Compound & Space group & Theory & Pressure dependence of the mean index of refraction d⟨n⟩/dP [10⁻³ per GPa] & Highest photoelastic stress coefficient [per TPa] & Largest longitudinal-mode acousto-optic figure of merit [10⁻¹⁵ s³/kg] & max. Brillouin FOM (n⁷p²/ρv) [10⁻⁹ m² s/kg] \\
\hline
orthorhombic CaBi4O9 & Cmc2_1 & r²SCAN+rVV10 & -5.39 & 8.50 & 11.26 & 446.7 \\
orthorhombic Mg2CdZn2S5 & Imm2 & r²SCAN+rVV10 & 0.87 & 18.34 & 1.09 & 53.0 \\
monoclinic Cu2ZnSiTe2S2 & C2 & r²SCAN+rVV10 & 1.82 & 43.6 & 9.42 & 571.4 \\
orthorhombic MgZn2S3 & Cmc2_1 & r²SCAN+rVV10 & 1.35 & 11.9 & 0.68 & 49.2 \\